HfLi2O3 [Cmmm]
functional: DFT (r2SCAN)
electronic permittivity by r2SCAN: 3.54

VBO4 [I-4]
functional: DFT (r2SCAN)
electronic permittivity by r2SCAN: 3.43

TiGe2O6 [C2/c]
functional: DFT (r2SCAN)
electronic permittivity by r2SCAN: 3.71

SSi [Cmcm]
functional: DFT (r2SCAN)
electronic permittivity by r2SCAN: 7.05

zircon-type ScVO4 [I41/amd]
functional: DFT (r2SCAN)
electronic permittivity by r2SCAN: 4.66

Mo2RuSe4 [P-1]
functional: DFT (r2SCAN)
electronic permittivity by r2SCAN: 15.59

Al3O12Sc2Tm3 garnet
functional: DFT (r2SCAN)
electronic permittivity by r2SCAN: 3.65

CdGa4Sb4Se [R3m]
functional: DFT (r2SCAN)
electronic permittivity by r2SCAN: 13.56

ordered ZnTe0.25Se0.75 [P-43m]
functional: DFT (r2SCAN)
electronic permittivity by r2SCAN: 6.81

InGa2Sb3 [Cc]
functional: DFT (r2SCAN)
electronic permittivity by r2SCAN: 15.70

defect chalcopyrite CdGa2S4 [I-4]
functional: DFT (r2SCAN)
electronic permittivity by r2SCAN: 5.36
measured: electronic permittivity = 6.2 (along c, 300 K)

Al3As2CuSe2 [P-4m2]
functional: DFT (r2SCAN)
electronic permittivity by r2SCAN: 7.58